DFT results

Within DFT (PBEsol), Zr2SnGeO8 (space group #121) is found to have a V/N of 10.9 Å3/atom.

Within DFT (PBEsol), a neutral vacant Hf site in a sheet of HfNbS4 (biaxial strain ε∥ = +1%, cell size 36 atoms) is found to have a computed highest occupied to lowest unoccupied eigenvalue gap of 0.000 eV.

Within DFT-LDA, a neutral F interstitial in MoB4 (space group Immm) (25-atom cell, B-rich) (remark: doubtful: it includes the strain energy of another functional's geometry) is found to have a formation energy of 1.72 eV.

Within DFT (PBEsol), the (101) surface of phi-AgIn2 (space group I4/mcm) (8.9 Å film) is found to have a vacuum work function of 4.08 eV.

Within HSE06+D3(BJ)-ATM, Ga12Te9Se2S (space group P31m) (remark: doubtful: it includes the strain energy of another functional's geometry) is found to have a mixing energy relative to Ga4Te3Se and Ga4Te3S in the P3m1 structure of -1.079 meV/atom.

A neutral Ge-on-Ti antisite (site 1 of 3) in Ti4GeSi7 (space group C2) (24-atom cell) was studied in DFT (PBE), where its electronic DOS in a window of about ±0.4 eV centered on the Fermi energy equals 0.399 states/eV per atom.

Fe3MnPtNi (space group P4mm) was studied in DFT (PBEsol) (remark: doubtful), where its electronic DOS in a window of about ±0.2 eV centered on the Fermi energy equals 0.871 states/eV per atom, its spin polarisation in the vicinity of the Fermi level equals -3.57 % and its maximum local spin moment equals 2.624 μ_B.

Nb at the Hf position (site 2 of 3) in Hf3ZrS7Se (space group #1) (site fraction 1/6) was studied in PBE+D3(BJ) (remark: doubtful), where its net spin magnetisation per cell equals 1 μ_B and its maximum local spin moment equals 0.498 μ_B.

the ScYO3(100) surface (space group #12) (thickness t = 5.8 Å) was studied in DFT-LDA, where its valence band maximum below the vacuum level equals 5.88 eV.

Within PBE+D3(BJ), the Ga2AlNP2(11-20) surface (space group #156) (thickness t = 5.5 Å) (remark: doubtful: it includes the strain energy of another functional's geometry) is found to have a surface energy per unit area of 0.98 J m⁻².

the trimanganese silicide(110) surface (space group #225) (thickness t = 6.0 Å) was studied in DFT (PBE), where its vacuum work function equals 4.63 eV.

Within revPBE, the (110) surface of CsCl-type LiAg (space group Pm-3m) (6.7 Å film) is found to have a vacuum work function of 3.50 eV.